Ziman's formula (on r2SCAN's electron-phonon coupling, with PBEsol's spin-orbit correction) gives CuGeAsTe (R3m, No. 160) a temperature coefficient of the phonon-limited resistivity at 300 K (r2SCAN, with any spin-orbit correction) of 0.356 % per K.